[PBEsol] Mn4GaAl3 [Pmmm], spins ferromagnetic: atomic volume = 13 Å³/atom